[HSE06 on r²SCAN+rVV10 geometries] tetragonal (P42/nmc) Hf0.5Zr0.5O2 co-doped with La on 6.25% and Ga on 6.25% of the cation sites, with compensating vacancies on 3.12% of the O sites, fully relaxed, single Hf14Zr14La2Ga2O62 SQS (remark: not checked against measurements): HOMO energy relative to the polar Pca2_1 phase, anion-aligned = 0.00 eV, anion-aligned conduction band edge, with the polar Pca21 phase's conduction band edge as zero = 0.55 eV
[binary-encounter-Bethe (BEB) theory on Hartree-Fock orbitals with an ωB97M-V threshold] gaseous Ti(NMe2)2(OH)2, name: bis(dimethylamido)dihydroxotitanium (remark: not checked against measurements; Hartree-Fock's electronic state may differ from DFT's): peak electron-impact total ionization cross section (TICS) = 22.1 Å², energy of the electron-impact ionisation cross-section maximum = 82 eV